Calculated properties

Crystal; System; Method; Remark; Hf 4f7/2 binding energy (referenced to the vacuum level of the adsorbate-free surface, calibrated to one measured line) [eV]
fluorinated monoclinic HfO2(001) surface with 7.6 bridging F atoms per nm²; "surface Hf atom (bonded to 4 O and 2 F, and to Br of the adsorbate; 1.1 Å below the adsorbate-free surface's top heavy atom) beside intact adsorbed HBr, 0.95 nm⁻² coverage"; HSE06 ΔSCF on r²SCAN+rVV10 geometries; "its lab check passed, but had no case like this; one of several forms of this termination; the surface is metastable, as it has a lower form; its calibration, in a metal, may not carry over; at best metastable, as a reacted form is lower; less sure for a transition metal in a compound"; 22.79